Simulation summary

With r2SCAN+rVV10, we obtain for trigonal Cs₂TcO₃F₃ (P3m1, No. 156) a D_calc of 4.86 g cm⁻³, a decomposition energy (negative if stable) of -73 meV/atom and a cohesive energy Ec of 4.55 eV per atom.
With DFT-LDA, we obtain for rhombohedral Zr₅CN₄ (R3̄m, No. 166) a D_calc of 7.40 g cm⁻³, a decomposition energy (negative if stable) of 17 meV/atom and a N(EF) of 0.18 per eV per atom.
With DFT-LDA, we obtain for rhombohedral Os₂Nb₄N₃ (R3m, No. 160) a D_calc of 12.23 g cm⁻³, a decomposition energy (negative if stable) of 139 meV/atom and a N(EF) of 0.53 per eV per atom.
Calculations on Rb4SrZr8W52Bi8 (P4/mmm) with GGA-PBEsol yield a D_calc of 12.70 g cm⁻³, a decomposition energy (negative if stable) of 101 meV/atom and a N(EF) of 0.44 per eV per atom.
With r2SCAN+rVV10, we obtain for orthorhombic Sr₂Ta₂O₇ (strontium pyrotantalate) (Cmc2₁, No. 36) a D_calc of 7.10 g cm⁻³, a decomposition energy (negative if stable) of -4 meV/atom and a cohesive energy Ec of 7.06 eV per atom.
Calculations on orthorhombic Mn₅Rh₄Au₄Sn (Pmmn, No. 59) with r²SCAN yield a D_calc of 12.12 g cm⁻³, a decomposition energy (negative if stable) of 35 meV/atom, a cohesive energy Ec of 4.31 eV per atom and a N(EF) of 0.27 per eV per atom.
With r2SCAN+U, we obtain for orthorhombic Ba₂Fe₂O₅ (dibarium ferrite) (Imma, No. 74) a D_calc of 5.85 g cm⁻³ and a decomposition energy (negative if stable) of 22 meV/atom.
Calculations on hexagonal ZrNbNi₆ (P6̄m2, No. 187) with r²SCAN yield a D_calc of 8.99 g cm⁻³, a decomposition energy (negative if stable) of 13 meV/atom, a cohesive energy Ec of 5.33 eV per atom and a N(EF) of 0.55 per eV per atom.
Calculations on Hf2Zr5InC6Sb (P3m1) with r²SCAN yield a D_calc of 8.23 g cm⁻³, a cohesive energy Ec of 7.02 eV per atom and a N(EF) of 0.259 per eV per atom.
With r²SCAN, we obtain for monoclinic NbMoO₄ (P2₁, No. 4) a D_calc of 6.14 g cm⁻³, a decomposition energy (negative if stable) of 32 meV/atom and a cohesive energy Ec of 6.35 eV per atom.
With r2SCAN+rVV10, we obtain for triclinic GaC₂H₆TeI (P1, No. 1) a D_calc of 3.41 g cm⁻³, a decomposition energy (negative if stable) of 23 meV/atom and a cohesive energy Ec of 3.59 eV per atom.
Calculations on tetragonal Sc₃Hf₂N₅ (I4/mmm, No. 139) with r2SCAN+rVV10 yield a D_calc of 8.23 g cm⁻³, a decomposition energy (negative if stable) of 5 meV/atom, a cohesive energy Ec of 7.22 eV per atom and a N(EF) of 0.18 per eV per atom.